First-principles data

* adsorbed TaF on Al-terminated Al$_3$Ta(110) carrying 9.3 pre-adsorbed C per nm², 1.4 nm² cell: rev-vdW-DF2 (remark: the surface itself rearranges; the layer rearranges into a lower form than its reference; an adsorbed state may be short-lived; the layer has a lower arrangement that the search missed; the search may have missed a lower arrangement of the layer; may include a further rebuilding of the surface) Δφ on adsorption 0.44 eV, wavenumber of the stiffest harmonic adsorbate mode 608 cm-1
* adsorbed N(CH$_3$)$_2$ on Al-terminated Al$_3$Ti(110) carrying 11.4 pre-adsorbed C per nm², 1.4 nm² cell: rev-vdW-DF2 (remark: the surface itself rearranges; an adsorbed state may be short-lived; may include a further rebuilding of the surface) Δφ on adsorption -0.34 eV, wavenumber of the stiffest harmonic adsorbate mode 3022 cm-1
* AlI$_3$ on Al-terminated θ-CuAl$_2$(001) at an acac precoverage of 2.2 per nm², 1.83 nm² cell, acac: acetylacetonate: rev-vdW-DF2 (remark: the layer rearranges into a higher form than its reference, and a lower one may exist; the layer has a lower arrangement that the search missed) Δφ on adsorption 0.35 eV, wavenumber of the stiffest harmonic adsorbate mode 320 cm-1